First-principles data

When an O atom (bonded to 2 In and 1 Ga at 1.84 to 2.20 Å) in amorphous In-Ga-O with In:Ga = 1:1 (undefected host, quenched structure no. 3) is calculated with HSE06 on r2SCAN geometries (remark: such values missed their lab check; a learned potential made the glass), the ¹⁷O QCC (C_Q) is 5.11 MHz.

When an O atom (bonded to 2 In and 2 Zn; 2.91 Å from the defect) at interstitial H (charge +1; as a hydroxyl; nearest metals Zn at 2.5 Å, Ga at 2.6 Å, In at 2.6 Å, Zn at 2.9 Å and In at 3.1 Å) in amorphous InGaZnO4 (cooled at 270 K/ps) is calculated with LAK on r2SCAN geometries (remark: such values missed their lab check; a learned potential made the glass), the ¹⁷O QCC (C_Q) is 2.89 MHz.

When an O atom (of a hydroxyl; neighbours Ga at 1.92 Å (which has 5 O), In at 2.26 Å (6 O), In at 2.54 Å (6 O); H at 1.028 Å; 1.03 Å from the defect) at interstitial H (charge -1; as a hydroxyl; nearest metals Ga at 2.3 Å, Zn at 2.5 Å, Ga at 2.6 Å, In at 2.8 Å and In at 2.8 Å) in a-In–Ga–Zn–O with cation ratio In:Ga:Zn = 3:2:1 is calculated with r²SCAN (remark: such values missed their lab check; a learned potential made the glass; metals trap two of the electrons, and in HSE06 such forms are almost never as stable as charge +1; includes a lasting rearrangement of the glass), the ¹⁷O QCC (C_Q) is 4.27 MHz and the asymmetry η_Q of the quadrupole coupling tensor is 0.20.

We ran HSE06 on r2SCAN geometries on an O atom (bonded to 1 In and 2 Zn; 3.70 Å from the defect) at an O vacancy holding one H (charge +1; as H on metal; the missing O was bonded to 3 In and 1 Zn; nearest metals In at 1.9 Å, In at 2.5 Å, Zn at 2.6 Å, In at 2.7 Å and In at 3.3 Å) in a-In–Ga–Zn–O with cation ratio In:Ga:Zn = 2:1:1 (remark: such values missed their lab check; a learned potential made the glass; includes a lasting rearrangement of the glass) and found that its ¹⁷O QCC (C_Q) is 4.20 MHz.